Formula & Symmetry & System & Theory & Result \\
\hline
H1 Na3 Te1 & Pnma & - & AMSET without the carriers' screening of phonons (r²SCAN's bands fitted to HSE06's, with spin-orbit coupling) & ratio of POP to total scattering rate for holes in the pristine crystal at T = 900 K 97 %; best-to-worst-axis S²σ ratio at 900 K from AMSET, at the hole concentration that maximises the best-axis S²σ 5.5; peak thermoelectric power factor (PF) for holes along the most favorable axis calculated with AMSET at 900 K 2.4 μW/(cm K²); AMSET electrical conductivity at 900 K for a hole concentration of 10¹⁹ cm⁻³ 0.00 S/cm; hole mobility at p = 10¹⁹ cm⁻³ and 900 K (AMSET) 0.0 cm2/V·s \\
Ag3 Ge5 P6 & I$\bar{4}$3m & temperature: 900, bands: hse06, carriers: holes, doping: 19 & AMSET without the carriers' screening of phonons (r²SCAN's bands fitted to HSE06's, with spin-orbit coupling) & ratio of POP to total scattering rate for holes in the pristine crystal at T = 900 K 79 %; intrinsic hole–polar-phonon scattering rate at 900 K 44.8 per ps; AMSET thermopower at 900 K for 10¹⁹ cm⁻³ hole doping 495 μV K⁻¹ \\
Ag3 Ge2 P6 Si3 & I$\bar{4}$3m & temperature: 900, bands: hse06, carriers: holes, doping: 19 & AMSET without the carriers' screening of phonons (r²SCAN's bands fitted to HSE06's, with spin-orbit coupling) & ratio of POP to total scattering rate for holes in the pristine crystal at T = 900 K 81 %; intrinsic hole–polar-phonon scattering rate at 900 K 48.0 per ps; AMSET electrical conductivity at 900 K for a hole concentration of 10¹⁹ cm⁻³ 61 S/cm; AMSET thermopower at 900 K for 10¹⁹ cm⁻³ hole doping 497 μV K⁻¹ \\
kesterite-type Cu$_{2}$ZnSiTe$_{4}$ & - & temperature: 900, bands: hse06, carriers: holes, doping: 19 & AMSET without the carriers' screening of phonons (r²SCAN's bands fitted to HSE06's, with spin-orbit coupling) & ratio of POP to total scattering rate for holes in the pristine crystal at T = 900 K 85 %; intrinsic hole–polar-phonon scattering rate at 900 K 44.3 per ps; AMSET thermopower at 900 K for 10¹⁹ cm⁻³ hole doping 409 μV K⁻¹ \\